Task: estimate the r2SCAN meta-GGA result for tetragonal Ca2Ge3Ir4Zr (space group P-4m2).
Answer: per-atom electron population of the occupied Ge(4p) states 3.0 and centre of gravity of the occupied Ge 4p states with respect to the Fermi energy -4.04 eV

Task: estimate the r2SCAN meta-GGA result for tetragonal Ir3Sc4Zn (space group I4/mmm) (remark: metallic, and in good metals electrons carry most of the heat).
Answer: B/G 2.35, speed of sound (longitudinal) 4.84 km s⁻¹, shear wave velocity 2.52 km s⁻¹, average elastic wave velocity vm 2.82 km s⁻¹, θD 327 K and amorphous limit of the lattice thermal conductivity 0.83 W/mK

Task: estimate the r2SCAN meta-GGA result for cubic CaO6Ra2Se (space group Fm-3m).
Answer: electron DOS mass mde 0.48 m_e, effective conduction band density of states (300 K) 8.4e+18 per cm³, splitting between the lowest and second-lowest conduction bands 3.15 eV, hole effective mass mp* 3.1 m_e, density-of-states mass md* for holes 13 m_e and Nv at 300 K 1.1e+21 per cm³

Q: What does r2SCAN meta-GGA give for Cr2Pd3Pt3 (space group Pmmm)?
A: The maximum ρλ over the transport axes is 8.47 ×10⁻¹⁶ Ω m².

Task: estimate the r2SCAN meta-GGA result for hexagonal AlCu3Zr2 (space group P6_3/mmc).
Answer: average Bader charge of Zr 1.18 e, average Bader charge of Cu -1.00 e and average Bader charge of Al 0.63 e

Task: estimate the r2SCAN meta-GGA result for FeIr (space group R-3m).
Answer: DOS at the Fermi level (SOC included) 0.74 per eV per atom and cohesive energy per atom with spin-orbit coupling (SOC) 5.62 eV/atom

Q: What does r2SCAN+rVV10 give for tetragonal Bi5Ca8Sn (space group I-4)?
A: The bulk elastic modulus is 37 GPa.

Q: What does r2SCAN meta-GGA give for orthorhombic CoCu2Sc5 (space group Pbam)?
A: The maximum ρλ over the transport axes is 37.8 ×10⁻¹⁶ Ω m² and the transport spin polarization Pt is -1 %.

Q: What does r2SCAN+rVV10 give for La3SnN2 (space group Pmmn) (remark: metallic, and in good metals electrons carry most of the heat)?
A: The B/G is 2.02, the speed of sound (longitudinal) is 3.89 km s⁻¹, the shear wave velocity is 2.13 km s⁻¹, the average elastic wave velocity vm is 2.37 km s⁻¹, the θD is 242 K and the amorphous limit of the lattice thermal conductivity is 0.53 W/mK.

Q: What does r2SCAN+rVV10 shifted to the HSE06 gap give for monoclinic PaSe4Y (space group C2/m)?
A: The n (λ = 589 nm, E nearly ⊥ bc) is 2.53, the refractive index n along [010] at λ = 589 nm is 3.01 and the refractive index at 589 nm at 6° to the c axis is 3.05.

Q: What does r2SCAN meta-GGA give for orthorhombic Ge2La3Pd4Si2 (space group Immm)?
A: The elastic modulus c44 is 35.9 GPa, the elastic modulus c55 is 36.8 GPa and the elastic modulus c66 is 31.3 GPa.

Q: What does r2SCAN meta-GGA give for LaY2Rh (space group Cmcm)?
A: The atomic volume is 29.0 A^3/atom.

Q: What does r2SCAN meta-GGA give for orthorhombic C2MoW (space group Pmm2)?
A: The imaginary part of the interband dielectric function at 3 eV is 24 and the imaginary part of the interband dielectric function at 5 eV is 13.

Task: estimate the r2SCAN+U result for trigonal MnO6SnTe (space group P-31c).
Answer: elastic modulus c11 281 GPa, elastic modulus c12 138 GPa, elastic modulus c13 68.0 GPa, elastic modulus c33 139 GPa, elastic modulus c44 44.4 GPa and elastic modulus c15 -3.7 GPa

Task: estimate the r2SCAN meta-GGA result for orthorhombic Rh3Zn5 (space group Cmmm) (remark: metallic, and in good metals electrons carry most of the heat).
Answer: B/G 3.64, speed of sound (longitudinal) 4.83 km s⁻¹, shear wave velocity 2.17 km s⁻¹, average elastic wave velocity vm 2.44 km s⁻¹, θD 306 K and amorphous limit of the lattice thermal conductivity 0.90 W/mK

Q: What does r2SCAN meta-GGA give for hexagonal RuSrY3 (space group P6_3/mmc)?
A: The PDOS(EF) of strontium 4d orbitals per eV per atom of Sr is 0.61, the PDOS(EF) of yttrium 4d orbitals per eV per atom of Y is 0.65 and the PDOS(EF) of ruthenium 4d orbitals per eV per atom of Ru is 0.18.